{"formula": "chlorine-modified monoclinic HfO₂(1̄11) (formerly bare, O substituted by 2 Cl, 5.3 per nm²)", "case": "recoil ejection of HfCl2 from the surface, HfCl₂ (bridging ligands included) given a 19.99 eV kick normal to and out of the surface, 4 Hf-O and 2 Cl-Hf bonds to the surface, Hf lying 5.73 Å below the top atom, 1.31 nm² lateral cell, 0 K, one MD run, desorbing fragment = kicked atoms with retained ligands, minus any fragments that broke loose", "xc": "r²SCAN molecular dynamics", "remark": "may be off, as the trajectory didn't conserve energy well", "rise of the departing fragment (at 14.58 fs) [Å]": 0.56, "rise of the departing fragment (at 29.61 fs) [Å]": 1.08, "rise of the departing fragment (at 45.84 fs) [Å]": 1.58, "rise of the departing fragment (at 63.32 fs) [Å]": 2.06, "rise of the departing fragment (at 81.05 fs) [Å]": 2.50, "rise of the departing fragment (at 105.89 fs) [Å]": 3.04}